{"compound": "gaseous TeCl(NiPr2)⁻", "system": "doublet, anion of: chloro(diisopropylamido)tellurium", "method": "ωB97X-D3(BJ)", "Hirshfeld charge of the tellurium atom [e]": -0.03, "Hirshfeld charge of the chlorine atom [e]": -0.66, "Hirshfeld fragment charge, NiPr₂ [e]": -0.31, "Hirshfeld atomic spin population of tellurium": 0.71, "Hirshfeld atomic spin population of chlorine": 0.03, "stockholder spin population of the NiPr2 ligand": 0.25}